Calculations on beta-cobalt tetraborate with r2SCAN+U yield a mean on-site interatomic force constant (IFC) for Co of 178 N/m, a mean on-site interatomic force constant (IFC) for B of 501 N/m and a mean on-site interatomic force constant (IFC) for O of 427 N/m.
With r2SCAN+U, we obtain for TaNbV2O6 (space group R3) a mean on-site interatomic force constant (IFC) for Ta of 407 N/m, a mean on-site interatomic force constant (IFC) for Nb of 285 N/m, a mean on-site interatomic force constant (IFC) for V of 225 N/m and a mean on-site interatomic force constant (IFC) for O of 198 N/m.
With r2SCAN meta-GGA, we obtain for LiBeSb (space group P63mc) a mean on-site interatomic force constant (IFC) for Li of 31 N/m, a mean on-site interatomic force constant (IFC) for Be of 92 N/m and a mean on-site interatomic force constant (IFC) for Sb of 130 N/m.
With r2SCAN+U, we obtain for TbCu3Fe4O12 (space group Im-3) a mean on-site interatomic force constant (IFC) for Tb of 116 N/m, a mean on-site interatomic force constant (IFC) for Cu of 359 N/m, a mean on-site interatomic force constant (IFC) for Fe of 243 N/m and a mean on-site interatomic force constant (IFC) for O of 206 N/m.
Calculations on Gd3BiO7 (space group Cmcm) with r2SCAN meta-GGA yield a mean on-site interatomic force constant (IFC) for Gd of 191 N/m, a mean on-site interatomic force constant (IFC) for Bi of 500 N/m and a mean on-site interatomic force constant (IFC) for O of 165 N/m.
Calculations on Nb2S9 (space group P-1) with r2SCAN+rVV10 yield a mean on-site interatomic force constant (IFC) for Nb of 395 N/m and a mean on-site interatomic force constant (IFC) for S of 169 N/m.
With r2SCAN+rVV10, we obtain for Mg2Ga2Te5 (space group P-3m1) a mean on-site interatomic force constant (IFC) for Mg of 62 N/m, a mean on-site interatomic force constant (IFC) for Ga of 120 N/m and a mean on-site interatomic force constant (IFC) for Te of 93 N/m.
With r2SCAN meta-GGA, we obtain for Pb2Hg4O(NO3)6 (space group Fd-3m) a mean on-site interatomic force constant (IFC) for Pb of 54 N/m, a mean on-site interatomic force constant (IFC) for Hg of 163 N/m, a mean on-site interatomic force constant (IFC) for N of 902 N/m and a mean on-site interatomic force constant (IFC) for O of 356 N/m.
Calculations on La6RhO12 (space group R-3) with r2SCAN meta-GGA yield a mean on-site interatomic force constant (IFC) for La of 190 N/m, a mean on-site interatomic force constant (IFC) for Rh of 497 N/m and a mean on-site interatomic force constant (IFC) for O of 131 N/m.
With r2SCAN meta-GGA, we obtain for Li3AmSb2 (space group P-3m1) a mean on-site interatomic force constant (IFC) for Li of 37 N/m, a mean on-site interatomic force constant (IFC) for Am of 87 N/m and a mean on-site interatomic force constant (IFC) for Sb of 79 N/m.
With r2SCAN+U, we obtain for Mn2Mo3O8 (space group P63mc) a mean on-site interatomic force constant (IFC) for Mn of 150 N/m, a mean on-site interatomic force constant (IFC) for Mo of 562 N/m and a mean on-site interatomic force constant (IFC) for O of 229 N/m.
With r2SCAN meta-GGA, we obtain for Rb2HgO2 (space group I4/mmm) a mean on-site interatomic force constant (IFC) for Rb of 39 N/m, a mean on-site interatomic force constant (IFC) for Hg of 254 N/m and a mean on-site interatomic force constant (IFC) for O of 139 N/m.
Calculations on GaAlSb2 (space group P-4m2) with r2SCAN+rVV10 yield a mean on-site interatomic force constant (IFC) for Ga of 126 N/m, a mean on-site interatomic force constant (IFC) for Al of 136 N/m and a mean on-site interatomic force constant (IFC) for Sb of 151 N/m.
With r2SCAN+rVV10, we obtain for CrW2Se2S4 (space group R3m) a mean on-site interatomic force constant (IFC) for Cr of 235 N/m, a mean on-site interatomic force constant (IFC) for W of 431 N/m, a mean on-site interatomic force constant (IFC) for Se of 149 N/m and a mean on-site interatomic force constant (IFC) for S of 222 N/m.
Calculations on NiAs2O4 (space group P42/mbc) with r2SCAN+U yield a mean on-site interatomic force constant (IFC) for Ni of 224 N/m, a mean on-site interatomic force constant (IFC) for As of 355 N/m and a mean on-site interatomic force constant (IFC) for O of 221 N/m.
With r2SCAN+rVV10, we obtain for SiH (space group P-3m1) a mean on-site interatomic force constant (IFC) for Si of 285 N/m and a mean on-site interatomic force constant (IFC) for H of 107 N/m.